DFT results

With DFT-r2SCAN, we obtain for monoclinic LaCu2F6 (C2/m) a net magnetic moment μ of 0.11 Bohr magnetons per atom.
With DFT-r2SCAN, we obtain for a (110) film of Fe3PtNi2 (about 7 Å thick (on the ordered crystal's own axes), with Ru for the outermost Fe) a net magnetic moment μ of 1.55 Bohr magnetons per atom.
Calculations on PrIrGe (Pnma) with PBEsol+SOC yield a net magnetic moment μ of 0.67 Bohr magnetons per atom.
With WC, we obtain for the (010) surface of La3FeAu (C2/m) (5.7 Å film) a net magnetic moment μ of 0.00 Bohr magnetons per atom.
With DFT-PBEsol, we obtain for a (010) slab of orthorhombic HfTa5Mn6 (Cmmm) (thickness t = 6.5 Å) a net magnetic moment μ of 0.44 Bohr magnetons per atom.
Calculations on a (100) slab of tetragonal BaCoAuP (P4/nmm) (thickness t = 5.7 Å) with DFT-PBEsol yield a net magnetic moment μ of 0.00 Bohr magnetons per atom.
With optPBE-vdW, we obtain for the (11-20) surface of RuTlF6 (R-3m) (3.8 Å film) a net magnetic moment μ of 0.38 Bohr magnetons per atom.
Calculations on a (100) slab of tetragonal Ca2CuFeO3S (P4/nmm) (thickness t = 3.7 Å) with HISS (remark: doubtful: the run may have ended in a false, metastable or unconverged electronic or spin state) yield a net magnetic moment μ of 0.60 Bohr magnetons per atom.
With r2SCAN+D3(BJ), we obtain for a (010) slab of monoclinic MgLa2IrO6 (P21/c) (thickness t = 11.2 Å) a net magnetic moment μ of 0.10 Bohr magnetons per atom.
Calculations on a (110)-oriented film of GdAl (about 8 Å thick, with gallium in place of the outermost aluminum) with DFT-PBEsol yield a net magnetic moment μ of 3.72 Bohr magnetons per atom.
With DFT-HSE06, we obtain for a (11-20) slab of rhombohedral FePtPdNi (R3m) (thickness t = 4.0 Å) a net magnetic moment μ of 1.33 Bohr magnetons per atom.
With DFT-r2SCAN, we obtain for a (10-10)-oriented film of KCoCl3 (around 12 Å in thickness, indices relative to the ordered structure's axes) a net magnetic moment μ of 0.60 Bohr magnetons per atom.
Calculations on a (100) slab of tetragonal MnCoNi2 (I4/mmm) (thickness t = 5.2 Å) with N12 yield a net magnetic moment μ of 1.52 Bohr magnetons per atom.
With DFT-HSE06, we obtain for CoPdNi2 (I-4m2) (remark: doubtful: the cells may be in different spin or electronic states, so their differences needn't come from the stated change) a net magnetic moment μ of 1.04 Bohr magnetons per atom.
With DFT-HSE06, we obtain for tetragonal NpPd2Si2 (I4/mmm) (remark: not the ground state) a net magnetic moment μ of 0.85 Bohr magnetons per atom.
Calculations on a (10-10) slab of trigonal CoAuCu4Sn6 (P-3m1) (thickness t = 3.5 Å) with HISS yield a net magnetic moment μ of 0.09 Bohr magnetons per atom.
With DFT (LDA), we obtain for a (110) slab of monoclinic Rb2IrO2F4 (C2/m) (thickness t = 15.5 Å) a net magnetic moment μ of 0.11 Bohr magnetons per atom.
Calculations on tetragonal MnCoFe2Pd6Ni6 (I4mm) with DFT-r2SCAN yield a net magnetic moment μ of 1.17 Bohr magnetons per atom.
With DFT-PBEsol, we obtain for the (001) surface of NiWO4 (P21/c) (10.0 Å film) a net magnetic moment μ of 0.33 Bohr magnetons per atom.
Calculations on cubic Ba2PoMnO6 (Fm-3m) with DFT-HSE06 (remark: not the ground state) yield a net magnetic moment μ of 0.30 Bohr magnetons per atom.
Calculations on tetragonal TbZrSb (I4/mmm) with vdW-DF2 yield a net magnetic moment μ of 2.06 Bohr magnetons per atom.
Calculations on tetragonal Fe2IrAl3 (P4/mmm) with HSE03 yield a net magnetic moment μ of 0.74 Bohr magnetons per atom.
With DFT-r2SCAN, we obtain for a (0001)-oriented film of NbCo3 (about 14 Å thick, with copper in place of the outermost cobalt) a net magnetic moment μ of 0.21 Bohr magnetons per atom.
Calculations on triclinic Zr2CrWTa4C8 (P-1) with DFT-PBEsol (remark: doubtful: it relaxed to a cell whose proportions differ from the given one's by over 8%) yield a net magnetic moment μ of 0.10 Bohr magnetons per atom.